Compound; Space group; Case; Method; Result
Sc6BiO12; #148; -; MACE-MPA-0 (machine-learned potential); "C44 69.21 GPa; νH 0.302; longitudinal sound velocity vl (polycrystalline) 6.903 km/s; polycrystalline transverse sound velocity 3.677 km/s; Debye temperature from elastic constants 530.6 K"
Au2CuZn4; R-3m; -; r2SCAN+SOC; calculated electronic band gap 0.00 eV
In4GaAlN6; #143; neutral indium vacancy (V_In) (site 1 of 2), 36-atom supercell, elemental reference states; r2SCAN; defect formation energy 6.29 eV
ordered PbS0.75Te0.25; #6; neutral lead vacancy (V_Pb) (site 1 of 4), 32-atom supercell, elemental reference states; LDA; defect formation energy 2.05 eV